{"formula": "ferroelectric orthorhombic HfO₂", "case": "fluorine atom occupying an oxygen lattice site neighboring a fluorine atom occupying an oxygen lattice site, charge +1, spin 1/2, on the O site with 3 Hf at a mean 2.10 Å and the O site with 3 Hf at a mean 2.10 Å, about C1 symmetry, nucleus: O with 4 Hf at 2.12 to 2.22 Å, 2.12 Å from the atom with the most spin", "xc": "DD-PBE0 on HSE06 geometries", "remark": "this charge is never the stable one; the electron may be partly the host's own", "¹⁷O hyperfine coupling (Axx + Ayy + Azz)/3 [MHz]": -9.89, "A_dip(¹⁷O) (A∥ = A_iso + 2A_dip) [MHz]": -7.75, "oxygen-17 quadrupole coupling constant (QCC) [MHz]": 0.90, "Voronoi spin population of the atom [electrons]": 0.098}
{"formula": "SiGe (F-43m) with V on 6.25% of the Ge sites (1.5×10²¹ cm⁻³)", "case": "ordered alloy, periodic array of neutral dopants, at the undoped r2SCAN lattice, no spin-orbit coupling", "xc": "TASK on r²SCAN geometries", "remark": "not checked against measurements", "valence band maximum minus Fermi energy for the pristine crystal with an equal number of holes in the rigid-band picture [eV]": 0.501, "D(EF) for rigid bands of the pure host at matched hole density [per eV per cm³]": 5e+21}
{"formula": "gas-phase dissociation PH(NEtMe)2 → PH(NEtMe) + NEtMe", "xc": "CCSD(T)//ωB97X-D3(BJ)", "remark": "not checked against measurements", "bond dissociation energy D_0 [eV]": 2.89}
{"formula": "the gas-phase dissociative ionization e⁻ + InMe2(SMe) → InMe2 + SMe⁺ (rearranged) + 2 e⁻", "xc": "r²SCAN-D4//ωB97X-D3(BJ)", "remark": "not checked against measurements", "thermochemical threshold Eth(0 K) [eV]": 10.98}
{"formula": "diamond cubic Si", "sg": "Fd-3m", "case": "Pt on Si's site next to S on Si's site, charge -1, spin 1/2, about Cs symmetry, nucleus: S with 2 Si at 2.20 Å and 1 Pt at 2.40 Å, part of the defect, 2.4 Å from the atom with the most spin", "xc": "DD-PBE0 on HSE06 geometries", "remark": "this charge is never the stable one; the isotropic part lacks core polarization", "isotropic ³³S hyperfine constant [MHz]": -6.72, "anisotropic ³³S hyperfine parameter b (A∥ = a + 2b) [MHz]": -0.89}
{"formula": "amorphous Si₂N₂O with one added Ba atom", "case": "charge +2, Fermi level at mid-gap, mean over cells' lowest sites", "xc": "r²SCAN+rVV10 on r²SCAN geometries", "remark": "not checked against measurements; a learned potential made the glass", "E_sol (ref. bulk Ba) [eV]": -2.04, "E_sol vs. isolated Ba atom [eV]": -4.23}
{"formula": "reaction AlH2(N(CH3)3)* → AlH(N(CH3)3)* + H* on Al-terminated D023-ZrAl3(110)", "xc": "optB88-vdW//rev-vdW-DF2", "remark": "the same calculation in rev-vdW-DF2 missed its lab check", "energy barrier for the surface reaction from the adsorbed initial state [eV]": 0.37}
{"formula": "amorphous ternary oxide containing gallium and zinc in a mole ratio of 1 to 1", "case": "O atom (bonded to 1 Ga and 3 Zn at 1.88 to 2.09 Å), defect-free, quenched sample 6", "xc": "HSE06 on r²SCAN geometries", "remark": "such values missed their lab check; a learned potential made the glass", "¹⁷O quadrupole coupling constant (C_Q) [MHz]": -2.74}
{"formula": "ordered Mg₀.₂₅Zn₀.₇₅Se", "sg": "P4̄3m, cubic", "case": "strontium atom occupying a zinc lattice site, an ordered alloy, in the growth that favours it most, with chemical potentials relative to the elements of -3.01 eV for Sr and 0 eV for Zn", "xc": "r²SCAN with HSE06 band edges", "remark": "not converged with the cell's size; the defect may not keep this charge in a larger cell; not checked against measurements", "formation energy at the VBM for charge state +1 [eV]": 1.90}
{"formula": "nickel silicide Ni₂Si", "sg": "Pnma, orthorhombic", "case": "vacancy-mediated migration of aluminum, on Ni's site, paired with a vacancy of Ni, axes b < a < c", "xc": "optB86b-vdW on r²SCAN geometries", "remark": "not checked against measurements; activation energies built on it missed their lab check", "Em along [100] [eV]": 1.31, "upper bound on the 3D migration barrier [eV]": 1.52, "highest transition-state energy among the impurity hops, referenced to the ground-state impurity–vacancy complex [eV]": 1.03}
{"formula": "the product complex of the gas-phase ligand exchange Ti(CH3)2F2 + Al(CH3)3 → Ti(CH3)3F + Al(CH3)2F", "case": "singlet", "xc": "ωB97X-D3(BJ)", "ΔS with respect to the free reactants at 298 K and 1 bar [J/(mol K)]": -171.6, "bond length d_F–Al of the additional bond between the two reacting species [Å]": 1.81, "MBO(F–Al) for the additional bond between reactants 1 and 2": 0.59, "net Hirshfeld charge on the first reactant moiety [e]": -0.05}
{"formula": "the gas-phase protolysis Ti(CH3)Cl3 + N2H4 → Ti(NH2NH)(CH3)Cl2 + HCl", "xc": "CCSD(T)//ωB97X-D3(BJ)", "remark": "the same calculation in ωB97M-V missed its lab check on transition metals' reaction enthalpies", "ΔH_rxn at 298 K [kJ/mol]": 18.9}
{"formula": "decomposition of SiH₂Cl₂* to SiHCl₂* + H* over Ni/Si-terminated NiSi(111) in the presence of coadsorbed CO (8.6 nm⁻²)", "case": "1.16 nm² cell", "xc": "harmonic transition-state theory on r²SCAN+rVV10//rev-vdW-DF2", "remark": "the same calculation in rev-vdW-DF2 missed its lab check on clean surfaces' barriers; the barrier may be too high, as the path starts above the reactants' lowest state", "decadic logarithm of the reactive sticking coefficient at 300 °C in the absence of blocking by the layer": -13.4}
{"formula": "amorphous ternary oxide containing gallium and zinc in a mole ratio of 1 to 2", "case": "O atom (of those within 4 Å) whose 1s level changes most at interstitial H (charge -1)", "xc": "HSE06 on r²SCAN geometries", "remark": "such values missed their lab check; a learned potential made the glass; some sites include a lasting rearrangement of the glass; most sites probably have a lower form", "site-averaged magnitude of C_Q for ¹⁷O (29 sites) [MHz]": 4.17, "smallest absolute ¹⁷O NQCC (C_Q) of 29 oxygen sites [MHz]": 1.43, "maximum magnitude of the ¹⁷O quadrupolar coupling constant C_Q over 29 sites [MHz]": 6.52, "1σ dispersion in the magnitude of C_Q (e²qQ/h) for ¹⁷O over 29 sites [MHz]": 1.57, "mean absolute ¹⁷O NQCC (C_Q) for the 6 sites with a first coordination shell of 2 Ga and 1 Zn [MHz]": 5.45, "mean absolute ¹⁷O NQCC (C_Q) for the 8 sites with a first coordination shell of 1 Ga and 2 Zn [MHz]": 5.41}
{"formula": "reaction MoH2Cp2* → MoH2(cyclo[CCHCHCHCH])(Cp)* + H* on Si-terminated tetragonal MoSi2(112) precovered with 4.8 CH3 per nm²", "case": "1.65 nm² cell", "xc": "harmonic transition-state theory on rev-vdW-DF2", "remark": "this method missed its lab check on clean surfaces' barriers; may be too fast, as any rise to the separated fragments isn't counted", "200 °C forward rate constant, log10(k/s⁻¹)": -3.8, "300 °C forward rate constant, log10(k/s⁻¹)": -1.1, "400 °C forward rate constant, log10(k/s⁻¹)": 0.8, "decadic logarithm of the reactive sticking coefficient at 300 °C in the absence of blocking by the layer": -14.9}
{"formula": "α-cristobalite SiO₂(101) surface with 4.9 single silanol groups per nm²", "case": "band of the C-C stretch of CH bonded to two C and Ru (mixed with the bend of CH bonded to two C and Ru; scissor of CH2 bonded to C and Ru; one mode per cell) at the reacting site after the step O-H* + Ru(EtCp)(dmpd) → O-Ru(dmpd)* + EtCpH (dmpd = 2,4-dimethylpentadienyl), 1.6 nm² cell", "xc": "rev-vdW-DF2", "remark": "not checked against measurements; the product may have lower forms", "IR band intensity per simulation cell (electric field along the surface normal) [km/mol]": 0.1}
{"formula": "borosilicate glass with an atomic ratio B:Si = 4:15 (modeled as Si₃₀B₈O₇₂)", "case": "reaction Si-O + NH3 → Si-NH2 + H-O of one molecule with one Si-O bond, at one 1.62 Å bond picked for a low transition state, with the attacked Si bonded to 4 O, and the leaving O to 1 B and 1 Si at an angle of 126° to the bond", "xc": "transition-state theory on r²SCAN+rVV10", "remark": "not checked against measurements; the glass is a bond-switching model; the highest of 2 saddles; rough, as the saddle's unstable mode wasn't resolved; a higher saddle may lie on the way; no tunnelling or back reaction", "decadic logarithm of the kinetic prefactor in s⁻¹ with the zero-point vibrational term at 25 °C": 11.9, "base-10 logarithm of the unimolecular rate constant in s⁻¹ for reaction of the pre-reactive complex at 400 °C": 4.4, "lg r at 400 °C (reaction frequency r per bond in s⁻¹, gas uptake equilibrated at 1 bar)": -1.0, "decadic logarithm of the kinetic prefactor in s⁻¹ with the zero-point vibrational term at 400 °C": 11.4, "base-10 logarithm of the unimolecular rate constant in s⁻¹ for reaction of the pre-reactive complex at 900 °C": 7.1, "lg r at 900 °C (reaction frequency r per bond in s⁻¹, gas uptake equilibrated at 1 bar)": 1.5}
{"formula": "3C-SiC", "case": "molybdenum atom occupying a silicon lattice site, net spin 0 μB at charge +2 and 1 μB at charge +1", "xc": "r²SCAN", "remark": "this method missed its lab check", "E(+/2+) - E_VBM [eV]": 0.39, "E_CBM - E(+/2+) [eV]": 1.33}
{"formula": "Al–Cl bond cleavage in adsorbed AlCpCl2 to AlCpCl* + Cl* on RhAl(110) with mixed Al/Rh termination", "xc": "r²SCAN+rVV10//rev-vdW-DF2", "remark": "the same calculation in rev-vdW-DF2 missed its lab check; an adsorbate's ring lies on the surface, and has nearly left its metal", "energy barrier for the surface reaction from the adsorbed initial state [eV]": 0.22}
{"formula": "hydroxyl-covered (0001) face of alpha-Al₂O₃ with 15.3 bridged OH groups/nm²", "case": "band of the rock of CH2 bonded to two C (mixed with the rock of CH3 bonded to C; one mode per cell) at the reacting site after the step O-H* + Ru(EtCp)2 → O-Ru(EtCp)* + EtCpH, 1.4 nm² cell", "xc": "rev-vdW-DF2", "remark": "not checked against measurements; the product may have lower forms", "IR band intensity per simulation cell (electric field along the surface normal) [km/mol]": 3.1}
{"formula": "adlayer of CH₃O on the Al-terminated (100) surface of NiAl", "case": "1.0 nm² cell", "xc": "rev-vdW-DF2", "remark": "not checked against measurements", "average formation energy per adsorbate at a coverage of 1.0 nm⁻², relative to gas-phase CH₄, H₂O and H₂ [eV]": -0.83, "average formation energy per adsorbate at a coverage of 4.0 nm⁻², relative to gas-phase CH₄, H₂O and H₂ [eV]": -0.77, "average formation energy per adsorbate at a coverage of 6.0 nm⁻², relative to gas-phase CH₄, H₂O and H₂ [eV]": -0.72, "average formation energy per adsorbate at a coverage of 7.0 nm⁻², relative to gas-phase CH₄, H₂O and H₂ [eV]": -0.67, "average formation energy per adsorbate at a coverage of 8.0 nm⁻², relative to gas-phase CH₄, H₂O and H₂ [eV]": -0.60, "average formation energy per adsorbate at a coverage of 9.0 nm⁻², relative to gas-phase CH₄, H₂O and H₂ [eV]": -0.52}
{"formula": "the aqueous cleavage of the Si-O bond of Si(OH)2F-OSiH3 (a cluster model of SiO2) by HF", "case": "4 further explicit waters, etchant at 1 mol/L, associative path", "xc": "ωB97M-V/SMD//B3LYP-D4", "remark": "this method missed its lab check; in ωB97M-V/SMD it lies below a neighboring minimum, so is no barrier from that side", "G_rel of the 3rd TS (Si-O bond-breaking step, T = 25 °C, zero at isolated reactants) [kJ/mol]": 34.4}
{"formula": "non-crystalline In–Ga–Zn oxide with [In]:[Ga]:[Zn] = 2:1:2", "case": "O atom (bonded to 3 In and 1 Zn; 3.26 Å from the defect) at an O vacancy holding one H (charge +1; as H on metal; the missing O was bonded to 1 Ga and 3 Zn; nearest metals Zn at 2.0 Å, Zn at 2.2 Å, Ga at 2.3 Å, Zn at 2.7 Å and Zn at 3.3 Å)", "xc": "r²SCAN", "remark": "such values missed their lab check; a learned potential made the glass", "¹⁷O quadrupole coupling constant (C_Q) [MHz]": -2.04, "EFG asymmetry parameter η": 0.82}
{"formula": "ZrO2/SiO2 on Si(001)", "case": "Zr atom (bonded to 6 O at 2.01 to 2.15 Å; bonded to the added O; 3.7 Å into the amorphous ZrO2 from the SiO2/ZrO2 interface nearest the channel's lower face) at interstitial O (charge -2; 3.2 Å into the amorphous ZrO2 from the SiO2/ZrO2 interface nearest the channel's lower face) in a stack", "xc": "PBEsol ΔSCF on HSE06 geometries", "remark": "atoms' shifts narrowly missed their lab check; one small model of the interface; includes a wider rearrangement of the stack; without the defect, a final state kept from drawing electrons into an empty level; a final state kept from drawing electrons into an empty level", "Zr 3d core-level shift (CLS) referenced to the same atom in the defect-free cell [eV]": -0.08, "ΔEB^initial(Zr 3d) vs. the same atom without the defect [eV]": -0.12, "final-state relaxation contribution to the Zr 3d BE shift vs. the same atom with no defect [eV]": 0.04}
{"formula": "gaseous BaO", "case": "name: barium monoxide", "xc": "binary-encounter-Bethe (BEB) theory on G0W0 levels//ωB97X-D3(BJ)", "remark": "this method missed its lab check; too low, as an outer core shell is left out", "total electron-impact ionization cross section at the peak [Å²]": 10.3}
{"formula": "ordered Mg₀.₅Zn₀.₅Se", "sg": "P4̄m2, tetragonal", "case": "calcium atom occupying a magnesium lattice site, an ordered alloy, in the growth that favours it most, with chemical potentials relative to the elements of -4.58 eV for Ca and -2.88 eV for Mg", "xc": "r²SCAN+rVV10 with HSE06 band edges", "remark": "not checked against measurements", "formation energy at the VBM for charge state +2 [eV]": 1.41, "formation energy at the VBM for charge state +1 [eV]": 1.97, "formation energy at the VBM for charge state 0 [eV]": 1.08, "defect formation energy at mid-gap [eV]": 1.08}
{"formula": "Ti diffusion along the coincidence interface of Mo(110) with β-Si3N4(0001)", "case": "matched at 15:2 surface cells, rotated by 19.5°, Si3N4 strained by 3.6% and 1.5%", "xc": "r²SCAN", "remark": "this method missed its lab check; an idealized interface", "energy barrier for migration along [1̄11] of the pair formed by Ti on a Mo site and a Mo vacancy [eV]": 3.30, "energy barrier for migration along [11̄2] of the pair formed by Ti on a Mo site and a Mo vacancy [eV]": 3.30, "Ti interstitial(cy) migration barrier along [1̄11] [eV]": 3.96, "Ti interstitial(cy) migration barrier along [11̄2] [eV]": 3.70}
{"formula": "non-crystalline In–Ga–Zn oxide with [In]:[Ga]:[Zn] = 1:1:2", "case": "O atom (bonded to 2 Ga and 1 Zn; 3.07 Å from the defect) (the higher in shift of 2 such) at an O vacancy holding one H (charge +1; as H on metal; the missing O was bonded to 2 Ga and 1 Zn; nearest metals Ga at 1.7 Å, Zn at 2.1 Å, Ga at 2.4 Å, Zn at 3.5 Å and Zn at 3.6 Å)", "xc": "r²SCAN", "remark": "not checked against measurements; a learned potential made the glass; without the cell's charged background, about 0.2 eV higher per unit of positive charge; with the core hole its sign may differ", "O 1s binding energy shift without final-state effects, relative to the O average in the defect-free film [eV]": 0.72, "initial-state contribution to the O 1s binding energy shift, referenced to the same atom with no defect present [eV]": 0.16}
{"formula": "inward diffusion of F at the Si-terminated ZrSi2(021) surface", "case": "axes c < a < b, the most weakly bound atom of an adsorbed layer of 4.9 F atoms/nm² (3 per cell), with the others left on the surface, from its most stable site on the surface to that up to 2.58 Å deep", "xc": "BEEF-vdW on rescaled rev-vdW-DF2 geometries", "remark": "not checked against measurements; the saddle leads to a state with another adatom moved", "overall energy barrier without zero-point correction [eV]": 3.67}
{"formula": "ligand-exchange pathway from MoH₂Cl₃ + BH₃ to MoH₃Cl₂ + BH₂Cl in the gas phase", "xc": "collision-limit rate theory on ωB97M-V//ωB97X-D3(BJ)", "remark": "not checked against measurements; no saddle was found, and the real rate may be far lower; the pair may lose H2 instead", "log₁₀ of the upper-bound fraction of reactive collisions at 100 °C (infinite-pressure limit)": -0.2, "log₁₀ of the upper-bound fraction of reactive collisions at 200 °C (infinite-pressure limit)": -0.2, "log₁₀ of the upper-bound fraction of reactive collisions at 300 °C (infinite-pressure limit)": -0.2, "log₁₀ of the upper-bound fraction of reactive collisions at 400 °C (infinite-pressure limit)": -0.2}
{"formula": "amorphous In-Ga-Zn oxide (In:Ga:Zn = 2:1:3)", "case": "O atom (neighbours Zn at 1.98 Å (which has 4 O), In at 2.08 Å (5 O), Zn at 2.28 Å (5 O), In at 2.30 Å (5 O); 2.66 Å from the defect) at interstitial H (charge -1; as H on metal; nearest metals Zn at 1.6 Å, In at 1.9 Å, In at 3.1 Å, In at 3.3 Å and Zn at 3.5 Å)", "xc": "LAK on r²SCAN geometries", "remark": "such values missed their lab check; a learned potential made the glass; usually not the lowest form at this charge", "¹⁷O quadrupole coupling constant (C_Q) [MHz]": 3.92, "EFG asymmetry parameter η": 0.12}
{"formula": "non-crystalline In–Ga–Zn oxide with [In]:[Ga]:[Zn] = 3:2:1", "case": "In atom (bonded to 5 O at 2.05 to 2.22 Å), defect-free, quenched sample 4", "xc": "HSE06 on r²SCAN geometries", "remark": "such values missed their lab check, which had only other elements; a learned potential made the glass", "nuclear quadrupole interaction constant C_Q(¹¹⁵In) [MHz]": 248}